First-principles data

Mn2AuN (space group R-3m, No. 166), (11-20) surface plane, 4.3 Å slab
functional: PBEsol+SOC
remark: doubtful
density of states within about 0.2 eV of the Fermi level: 0.656 states/eV per atom
largest spin moment on one atom: 3.249 μB
largest orbital moment on one atom, in size: 0.027 μB

Ti2NbRu3 (space group P4/mmm, No. 123)
functional: optB88-vdW
density of states within about 0.2 eV of the Fermi level: 0.624 states/eV per atom

RhPt5Pd4 (space group P4/mmm, No. 123), (101) surface plane, 10.9 Å slab
functional: r2SCAN+SOC
density of states within about 0.2 eV of the Fermi level: 1.602 states/eV per atom

MgIn2P2 (space group P6_3/mmc, No. 194)
functional: MS0
density of states within about 0.2 eV of the Fermi level: 0.040 states/eV per atom